First-principles data

- a free-standing (001) film of 6 cation layers cut from polar orthorhombic (Pca21) HfO2, polar axis c, 1×2 cell, with 2 × (OH⁻ added on the positive face and H⁺ added on the negative face), doped with 1 Ta for Hf and 1 N for O per 52 Å² cell, dopants in the outermost cation layer at the polarization's negative face: one-shot HSE06 on r²SCAN+rVV10 orbitals and geometries (remark: not checked against measurements) solution energy (taking up monoclinic TaON and giving off monoclinic HfO2) -0.573 eV per Ta
- free-standing Hf0.5Zr0.5O2 slab (parent phase: monoclinic P21/c, orientation: (001), cation layers: 6), Hf and Zr in alternate planes, 2×1 cell, bare, doped with 1 Ta for Hf and 1 N for O per 53 Å² cell, dopants in the middle layers: r²SCAN on r²SCAN+rVV10 geometries (remark: not checked against measurements) solution energy (taking up monoclinic TaON and giving off monoclinic HfO2) 0.488 eV per Ta